{"formula": "ordered Cs0.5Na0.5CdSb", "sg": "P-3m1", "case": "-1.5% uniaxial strain parallel to [1-100]", "xc": "DFT (r2SCAN)", "energy relative to the unstrained cell [meV/atom]": 1.194, "uniaxial stress, positive in tension [GPa]": -0.787}